DFT results

According to r2SCAN, an In atom (bonded to 7 O; 3.89 Å from the defect) at interstitial H (charge -1; as H on metal; nearest metals Ga at 1.6 Å, Ga at 2.9 Å, In at 2.9 Å, In at 3.0 Å and Ga at 3.2 Å) in amorphous In-Ga oxide (In:Ga = 3:1) (remark: not checked against measurements; a learned potential made the glass; usually not the lowest form at this charge; without the cell's charged background, about 0.2 eV higher per unit of positive charge; with the core hole its sign may differ) has an initial-state In 1s binding energy relative to the average for indium in the defect-free film of 0.13 eV and an In 1s binding energy shift in the initial-state approximation, relative to the same atom without the defect of -0.01 eV.